An O atom (neighbours Ga at 1.80 Å (which has 4 O), Ga at 1.92 Å (6 O), Ga at 1.93 Å (5 O)) in amorphous multicomponent oxide with In, Ga and Zn cations in a mole ratio of 1:4:1 (defect-free, quenched sample 2, 1 eV broadening, energy scale calibrated to ZnO's measured peak) was studied in r2SCAN with a full core hole (remark: not checked against measurements; a learned potential made the glass), where its peak cross-section of the O K-edge absorption (1st of 3 peaks) equals 0.80 Mb, its peak cross-section of the O K-edge absorption (2nd of 3 peaks) equals 0.94 Mb and its peak cross-section of the O K-edge absorption (3rd of 3 peaks) equals 0.91 Mb.

An O atom (neighbours Ga at 1.81 Å (which has 4 O), Ga at 1.92 Å (5 O), Zn at 2.02 Å (4 O)) in amorphous Ga-Zn oxide (Ga:Zn = 5:1) (defect-free, quenched sample 5, 1 eV broadening, energy scale calibrated to ZnO's measured peak) was studied in LAK with a full core hole on r2SCAN geometries (remark: not checked against measurements; a learned potential made the glass), where its peak cross-section of the O K-edge absorption (1st of 3 peaks) equals 0.92 Mb, its peak cross-section of the O K-edge absorption (2nd of 3 peaks) equals 0.88 Mb and its peak cross-section of the O K-edge absorption (3rd of 3 peaks) equals 0.41 Mb.

An O atom (neighbours Zn at 1.94 Å (which has 4 O), Zn at 1.97 Å (3 O), Zn at 2.07 Å (4 O), Zn at 2.17 Å (5 O); 2.73 Å from the defect) at an O vacancy (charge +2; the missing O was bonded to 1 In and 3 Zn; nearest metals Zn at 2.0 Å, Zn at 2.2 Å, In at 2.4 Å, Zn at 2.7 Å and Zn at 3.3 Å) in amorphous In-Zn oxide (In:Zn = 1:2) (1 eV broadening, energy scale calibrated to ZnO's measured peak) was studied in r2SCAN with half a core hole (remark: not checked against measurements; a learned potential made the glass; includes a lasting rearrangement of the glass), where its peak cross-section of the O K-edge absorption (1st of 3 peaks) equals 0.96 Mb, its peak cross-section of the O K-edge absorption (2nd of 3 peaks) equals 0.73 Mb and its peak cross-section of the O K-edge absorption (3rd of 3 peaks) equals 0.90 Mb.

Within r2SCAN with a full core hole, an O atom (neighbours Zn at 1.85 Å (which has 3 O), Ga at 1.88 Å (4 O), Zn at 2.00 Å (4 O), Zn at 2.09 Å (4 O)) in InGaZnO₄ in a low-density amorphous state at 5.24 g/cm³ (defect-free, quenched sample 5, rearranged to a lower form, 1 eV broadening, energy scale calibrated to ZnO's measured peak) (remark: not checked against measurements; a learned potential made the glass) is found to have a peak cross-section of the O K-edge absorption (1st of 2 peaks) of 1.21 Mb and a peak cross-section of the O K-edge absorption (2nd of 2 peaks) of 0.48 Mb.